{"compound": "YInSe2", "space_group": "R3m", "method": "r2SCAN+rVV10", "theoretical lowest direct bandgap [eV]": 2.00}
{"compound": "Y3Pt5", "space_group": "Cmmm", "method": "DFT-r2SCAN", "real part ε_1 of the complex permittivity for 633 nm light": -5.8, "imaginary relative permittivity (2nk) at 633 nm": 19}
{"compound": "BiNiZr", "space_group": "Cmcm, orthorhombic", "method": "r2SCAN+rVV10", "shear elastic modulus [GPa]": 19.4, "Young's modulus [GPa]": 52.0, "Poisson's ratio": 0.34, "ρ [g cm⁻³]": 9.08, "bulk modulus B [GPa]": 47.9, "universal anisotropic index": 7.0}
{"compound": "NaCeMgBr6", "space_group": "P-31c", "method": "r2SCAN+U", "E(VB) − E(VB−1) in the spin channel of the valence-band maximum [eV]": 0.00, "magnitude of the VBM offset between spin channels [eV]": 1.21}
{"compound": "Ba5Ca7", "space_group": "Pmm2, orthorhombic", "method": "DFT-r2SCAN", "magnetization M [μB/atom]": 0.01}
{"compound": "Ag2Br5KNa2", "space_group": "C2/m, monoclinic", "method": "r2SCAN+rVV10", "formation energy from the elements [eV per atom]": -1.26}
{"compound": "FrH3Li2", "space_group": "Cmcm, orthorhombic", "method": "DFT-r2SCAN", "minimum Li–H interatomic distance [angstrom]": 1.82, "minimum Fr–H interatomic distance [angstrom]": 3.35}
{"compound": "Au2CaIn2", "space_group": "P21/m, monoclinic", "method": "DFT-r2SCAN", "450 nm reflectance [%]": 65, "550 nm reflectance [%]": 66, "633 nm reflectance [%]": 65, "650 nm reflectance [%]": 65}